At the PET-OMAD-S (machine-learned potential) level, a neutral C interstitial (C_i) in Ge2SiC [Pm] (supercell size: 24 atoms, reference: pure elements) shows an energy of formation of 2.8 eV.